Computed values

formula; space group; case; functional; remark; result
Si4O5N2-on-silicon system with (001) substrate orientation; -; "Si atom (bonded to 1 O at 1.68 Å and 3 Si at 2.33 to 2.44 Å; bonded to the added O; 0.9 Å into the Si from the interface) at a Si dangling bond (backed by three Si, a model of the Pb1 centre) with added O (charge +1; 0.5 Å into the Si from the interface) in a stack"; PBEsol ΔSCF on HSE06 geometries; "atoms' shifts narrowly missed their lab check; one small model of the interface; the frozen core made Si's shifts 12% too large in test molecules"; "Si 2p BE shift (zero at the mean line inside defect-free Si) 1.30 eV; initial-state contribution to the Si 2p core-level shift relative to the mean line position inside the defect-free Si 0.98 eV; Si 2p final-state shift, referenced to the mean peak position in the interior of the pristine Si 0.32 eV"
α-Ga2O3 (R-3c) doped with H on 4.17% of the O sites (2.6×10²¹ cm⁻³); -; periodic array of neutral dopants, at the undoped r2SCAN lattice, site symmetry 2; r²SCAN; not checked against measurements; "⟨dNN⟩ around H 2.106 Å; shortest H nearest-neighbor distance 1.803 Å; length of the longest bond between hydrogen and its nearest neighbours 2.409 Å; distance of H from the ideal lattice position 0.28 Å; average first-shell distance around the replaced atom in the undoped lattice 1.999 Å"
anatase (TiO2); -; fluorine replacing oxygen adjacent to nitrogen replacing oxygen, charge +1, spin 1/2, about Cs symmetry, nucleus: O with 3 Ti at 1.91 to 2.00 Å, 2.79 Å from the atom with the most spin, mean of 2 alike; HSE; this charge is never the stable one; "isotropic ¹⁷O HFCC -9.31 MHz; A_dip(¹⁷O) (A∥ = A_iso + 2A_dip) -5.15 MHz; CQ(¹⁷O) -0.97 MHz; EFG asymmetry (Vxx − Vyy)/Vzz 0.87; spin density integrated over the atom's Voronoi cell 0.031 electrons; local s-channel spin population (PAW-sphere projection) 0.001 electrons"
alpha-Al2O3; R-3c; Ga on Al's site next to Y on Al's site, charge -1, spin 1/2, about C1 symmetry, nucleus: O with 2 Al at 1.74 to 1.83 Å, 1 Ga at 2.04 Å and 1 Y at 2.20 Å, 2.04 Å from the atom with the most spin; DD-PBE0 on HSE06 geometries; this charge is never the stable one; "isotropic ¹⁷O HFCC -176 MHz; A_dip(¹⁷O) (A∥ = A_iso + 2A_dip) -19.7 MHz; CQ(¹⁷O) 2.44 MHz; spin density integrated over the atom's Voronoi cell 0.133 electrons"
ZrHfO4; #2; interstitial chromium atom, ordered alloy; r²SCAN with HSE06 band edges; "a lower state may be missing; an unsure finite-size correction; such peaks were too low in GaN"; luminescence band maximum for radiative capture of an electron by the defect with charge +3 1.63 eV
Ti(NMe2)4 adsorbed on bare θ-TaN(0001), ending in Ta; -; adsorbed without dissociation, 1.12/nm²; r²SCAN+rVV10; "the program warned about an electronic state; the surface is metastable, as it has a lower form; at best metastable, as a reacted form is lower in r2SCAN+rVV10"; "surface preparation energy (distortion to the adsorption geometry) 0.30 eV; E(adsorbate in adsorbed geometry) − E(relaxed free adsorbate) 1.94 eV; interaction energy between the deformed adsorbate and the deformed surface -5.99 eV; nonlocal correlation contribution to the adsorption energy (dispersion) -1.38 eV"
reaction Ru(C2H5)Cp(CO)2* → Ru(C2H5)(CO)2* + (Cp)* on Ru(10-15) precovered with 4.1 C2H5 per nm²; -; in-plane cell area 1.69 nm²; harmonic transition-state theory on RPBE//rev-vdW-DF2; "the barrier may be far too high, as the path may not begin at the reactant's lowest pose; the saddle has no imaginary mode on a rigid slab; DFT didn't follow the whole path; may be too fast, as any rise to the separated fragments isn't counted; the reactant is unbound in this method, so this means little"; "log10 kf(200 °C) in s⁻¹ -1.7; log10 kf(300 °C) in s⁻¹ 0.9; log10 kf(400 °C) in s⁻¹ 2.8"
the gas-phase ligand exchange Ru(acac)2(CO)2 + AlCl3 → Ru(acac)Cl(CO)2 + Al(acac)Cl2; -; acac: acetylacetonate; PW6B95-D3(BJ)//ωB97X-D3(BJ); not checked against measurements; singlet TS enthalpy at 298 K with respect to the isolated reactants (step 2 of 2) -135.2 kJ/mol
a-GaZnO (Ga:Zn = 1:2); -; "Zn atom (with a share of the trapped electrons; neighbours O at 2.01, 2.14 and 2.19 Å; nearest metal Zn at 2.46 Å; 1.97 Å from the defect) at an O vacancy (charge 0; the missing O was bonded to 4 Zn; nearest metals Zn at 1.7 Å, Zn at 1.8 Å, Zn at 2.0 Å, Zn at 3.1 Å and Zn at 3.3 Å)"; LAK on r²SCAN geometries; "such values missed their lab check; a learned potential made the glass"; "⁶⁷Zn NMR quadrupolar coupling parameter C_Q 31.3 MHz; electric-field-gradient (EFG) asymmetry η 0.69"
Ta2C; P-3m1; N trapped at a vacancy of Ta, N next to 5 Ta and 1 C, host C displaced off the lattice sites, including the vacancy's formation, N taken from N2 gas, removed Ta referred to the pure element; r²SCAN+rVV10 on rescaled r²SCAN geometries; not checked against measurements; "energy of solution ΔE_sol (ZPE not included) 3.00 eV; energy of dissolution (r2SCAN ZPVE included) 3.02 eV"
the reaction CCHCO* → CHC* + CO* on Pt(111); -; -; rev-vdW-DF2; not checked against measurements; reaction energy relative to isolated adsorbed species, without coadsorbate interactions 0.00 eV
CuAu-I ordered GaInAs2; #115; sulfur replacing arsenic adjacent to a gallium-site vacancy, ordered alloy, lowest-energy configuration for each charge state; DD-r²SCAN; not checked against measurements; "minimum eigenvalue of the elastic dipole tensor P(q = -2), electron chemical potential at the VBM (positive for a defect that expands the host) -8.3 eV; middle eigenvalue of the elastic dipole tensor, charge state -2, EF at the valence band maximum (positive for lattice expansion) -6.1 eV; highest principal component of the elastic dipole tensor, P_max (charge state -2, Fermi level at the valence band maximum, positive for expansion of the host) -4.2 eV"
cubic BAs; #216; potassium replacing boron; DD-RSH-CAM; -; "nearest-neighbour K–As distance, charge state -1 2.51 Å; off-centre displacement of the K atom at charge -1 1.01 Å; nearest-neighbour K–As distance, charge state -2 2.57 Å; off-centre displacement of the K atom at charge -2 1.00 Å"
a-InGaO (In:Ga = 3:1); -; "H atom (of a hydroxyl; nearest O at 0.988 and 1.94 Å; its O has Ga at 1.97 Å (which has 5 O), In at 2.13 Å (4 O), In at 2.60 Å (6 O)) at interstitial H (charge +1; as a hydroxyl; nearest metals Ga at 2.5 Å, In at 2.6 Å, In at 2.9 Å, In at 3.0 Å and In at 3.1 Å)"; HSE06 on r²SCAN geometries; "such values missed their lab check, which had only other elements; a learned potential made the glass"; "quadrupolar coupling C_Q(²H) 0.229 MHz; electric-field-gradient (EFG) asymmetry η 0.06"
AlF3; -; F primary knock-on atom (PKA), α-AlF3 (PKA with 2 bonded Al), 176 atoms, 0 K, recoil ~3° off [0001], angle to closest bond 54°, closest approach of the path 0.8 Å to the F atom 4.1 Å ahead; r²SCAN molecular dynamics; "not checked against measurements; from the kinematics of one head-on collision with a free atom"; "E_min of H ions to transfer Ed (any surviving defect) 78.4 eV; E_min of He ions to transfer Ed (any surviving defect) 26.1 eV; E_min of B ions to transfer Ed (any surviving defect) 16.2 eV; E_min of F ions to transfer Ed (any surviving defect) 15.0 eV; E_min of Ar ions to transfer Ed (any surviving defect) 17.2 eV; E_min of As ions to transfer Ed (any surviving defect) 23.2 eV"
amorphous SiO2 with 4.1 OH per nm²; -; "band of the C-C stretch of CH3 bonded to C (mixed with the rock of CH3 bonded to C; N-C stretch of CH3 bonded to N; the higher in wavenumber of 2 such; one mode per cell) at the reacting site after the step (O)2Hf(NEtMe)2* + H2O → (O)2Hf(NEtMe)(OH)* + HNEtMe (earlier: Hf(NEtMe)4 binds at O-H and loses NEtMe as HNEtMe, then the grafted group loses NEtMe as HNEtMe to another O-H), 1.5 nm² cell"; GGA-PBEsol; "not checked against measurements; one small patch, and a learned potential made the glass; the product may have lower forms; rough, from few k-points"; in-plane IR intensity per cell (x + y) 140 km/mol
bare Ge(100) slab with p(2×2) dimer buckling; -; "Ge atom (in Cl2Ge; bonded to 2 Cl, and to Ge of the surface) of reacted GeCl4 (split into Cl2Ge (on Ge) and 2 × Cl (on Ge)), at a coverage of 0.78/nm²"; r²SCAN on r²SCAN+rVV10 geometries; other products may be lower; ground-state Bader charge of Ge 0.77 e
clean TiN(100); -; "surface Ti atom (bonded to 5 N, and to C of the adsorbate; 0.1 Å below the adsorbate-free surface's top heavy atom) beside intact adsorbed CH2, at a coverage of 0.86/nm²"; PBEsol ΔSCF on r²SCAN+rVV10 geometries; its lab check passed, but had no case like this; Ti 2p3/2 core-level shift with respect to the substrate line 0.08 eV
α-CaF2; -; calcium-site vacancy adjacent to interstitial fluorine, minimum-energy configuration at every charge state; DD-r²SCAN; not checked against measurements; "charge-state transition level (-/2-) referenced to the VBM 4.71 eV; pressure dependence of the (-1/-2) level above EV, d(ET − EV)/dP 44 meV/GPa; pressure coefficient of the energy separation from the (-1/-2) level up to the CBM 27 meV/GPa"
single interstitial K atom in a-Sc2O3; -; charge state +1, averaged over cells; HSE06 on r²SCAN geometries; "not checked against measurements; a learned potential made the glass; a lower path may be missing"; activation barrier for moving 10 Å from the ground-state site 3.56 eV
H2O2* → OOH* + H* on Ir(111) precovered with 2.9 CH2CHCH2/nm²; -; in-plane cell area 1.03 nm²; RPBE//rev-vdW-DF2; it binds differently on the clean surface; transition-state energy relative to that on the clean surface, both referenced to the gas phase 0.52 eV
the sublimation 1/3 Ag3(C5HF6N2)3(s) → AgC5F6HN2(g) (C5HF6N2 has SMILES FC(F)(F)c1cc(C(F)(F)F)[n-]n1); -; molecular crystal, space group P-1, 2 formula units per primitive cell, an ordered model of a disordered crystal; rev-vdW-DF2; "this method missed its lab check on differences between like compounds; this functional's sublimation energies depend on the pseudopotentials"; "vibrationless sublimation energy Δ_subE at 0 K 252.1 kJ/mol; enthalpy of sublimation at 298 K 244.5 kJ/mol"
Ru(acac)3 adsorbed on Al-terminated RuAl(100) precovered with 14.9 Al per nm²; -; 1.61 nm² cell, acac: acetylacetonate; RPBE//rev-vdW-DF2; "the same calculation in rev-vdW-DF2 missed its lab check on clean surfaces; the layer is metastable; it binds differently on the clean surface"; E_ads − E_ads(clean surface), positive if weaker 0.07 eV
reaction Co(iPr-amd)2(g) + 2 SiH4(g) → CoSi2(s) + 6 C2H4(g) + 4 HCN(g) + 7 H2(g); -; iPr-amd: N,N'-diisopropylacetamidinate; rev-vdW-DF2; this method missed its lab check, putting depositions too far uphill; "electronic contribution to the reaction energy 9.91 eV; Gibbs free energy of reaction at 200 °C and 1 bar partial pressure of each gas -1.50 eV; Gibbs free energy of reaction at 300 °C and 1 bar partial pressure of each gas -3.53 eV; Gibbs free energy of reaction at 400 °C and 1 bar partial pressure of each gas -5.58 eV"
baddeleyite-type HfO2; -; lanthanum replacing hafnium adjacent to silicon replacing hafnium, charge -1, atom: O with 3 Hf at 2.02 to 2.14 Å, 3.2 Å from the defect; PBEsol ΔSCF on r²SCAN geometries; such values missed their lab check; "O 1s BE shift referenced to the same crystallographic site in the pristine host -1.14 eV; ΔEB(O 1s) relative to the perfect-crystal O site average -0.90 eV"
a single Rh adatom on Mo(211); -; -; transition-state theory on PBEsol with r²SCAN+rVV10's prefactor; "the same calculation in r2SCAN+rVV10 missed its lab check on barriers; the prefactor is assumed, and may be tenfold off"; "exchange frequency per pathway with a surface atom at 25 °C 2.7e-13 s⁻¹; exchange frequency per pathway with a surface atom at 100 °C 2.7e-08 s⁻¹; exchange frequency per pathway with a surface atom at 250 °C 0.013 s⁻¹; exchange frequency per pathway with a surface atom at 400 °C 19 s⁻¹"
CH3OH* → CH3O* + H* step on ZrSi2(021) with Si termination and axes c < a < b; -; -; RPBE//rev-vdW-DF2; -; "forward activation barrier from the adsorbed reactant 0.43 eV; apparent activation energy relative to the gas-phase reactant 0.24 eV"
clean wurtzite ZnO(10-10); -; ordered monolayer of C6H6O (R-OH → RO* + H*, R = phenyl, H* on a surface anion), molecules packed at 3.98 per nm², 2 to a cell; rev-vdW-DF2; "this kind of calculation missed its lab check; such tilts were far too large"; mean tilt angle θ of the tails relative to the surface normal 47 deg
a-InZnO (In:Zn = 1:2); -; "In atom (bonded to 6 O; 3.86 Å from the defect) at interstitial H (charge -1; as a hydroxyl; nearest metals Zn at 2.3 Å, In at 2.4 Å, Zn at 2.5 Å, Zn at 2.6 Å and In at 3.1 Å)"; r²SCAN; "such values missed their lab check, which had only other elements; a learned potential made the glass; it may ionize in a larger cell; metals trap two of the electrons, and in HSE06 such forms are almost never as stable as charge +1; includes a lasting rearrangement of the glass"; "¹¹⁵In quadrupolar coupling constant C_Q -167 MHz; electric-field-gradient (EFG) asymmetry η 0.28"
I-substituted 2H-MoSe2 (P63/mmc, 6.25% of the Se sublattice, 2.0×10²¹ dopants/cm³); -; layered bulk crystal, periodic neutral dopants, pristine r2SCAN+rVV10 cell, no SOC; r²SCAN on r²SCAN+rVV10 geometries; the same calculation in HSE06 missed its lab check; "electron optical mass parallel to c for the rigid-band host at equal carrier concentration 0.777 m₀; optical effective mass perpendicular to the c axis (undoped host, rigid bands, same electron concentration) 0.782 m₀"
a-GaZnO (Ga:Zn = 1:1); -; "O atom (bonded to 3 Ga; 3.49 Å from the defect) at an O vacancy holding one H (charge -1; as H on metal; the missing O was bonded to 2 Ga and 1 Zn; nearest metals Ga at 1.2 Å, Ga at 1.8 Å, Zn at 2.1 Å, Ga at 3.4 Å and Ga at 3.7 Å)"; HSE06 on r²SCAN geometries; "such values missed their lab check; a learned potential made the glass; metals trap two of the electrons"; ¹⁷O quadrupolar coupling constant C_Q 4.36 MHz
clean 2×1-reconstructed Si(001) surface; -; "band of the Si-Si stretch of SiH2 bonded to C and Si (mixed with the motion of the slab's own bonds; one mode per cell) at the reacting site after the step SiH3CH3(g) → SiH2CH3* + H* (at the two atoms of one dimer (bare Si and bare Si)), in-plane cell area of 2.4 nm²"; GGA-PBEsol; "not checked against measurements; the product may have lower forms"; out-of-plane IR intensity per cell 0.6 km/mol